Simulation summary

PbBi4Te7 (space group P-3m1), at 300 K
functional: r2SCAN+rVV10
median speed (heat carriers along the best direction): 0.84 km/s
median lifetime (heat carriers along the best direction): 16 ps

MgZnS2 (space group P3m1)
functional: HSE06
electronic permittivity: 4.40
refractive index: 2.10
birefringence: 0.008
reflectance below the gap: 0.126
electronic polarisability: 10.7 Å³ per formula unit